First-principles data

At the LDA (VWN) level, NiCo2Rh3 (space group R32) (remark: doubtful: it includes the strain energy of another functional's geometry) shows a mixing energy relative to RhCo and RhNi in the P-6m2 structure of -3.636 meV atom⁻¹.